Computed values

Formula; Case; Theory; Remark; Core-level C 1s binding-energy shift (relative to C bonded to 3 H and C in gaseous SiH2(NHtBu)2) [eV]
amorphous SiO2 with 4.1 OH groups/nm²; "C atom (in a molecule with no bond to the surface; bonded to 3 H and C; one of 6 alike) of intact adsorbed SiH2(NHtBu)2, surface coverage 0.69 nm⁻²"; PBEsol ΔSCF on r2SCAN+rVV10 geometries; "not checked against measurements; one small patch, and a learned potential made the glass; the surface is metastable, as it has a lower form"; -0.36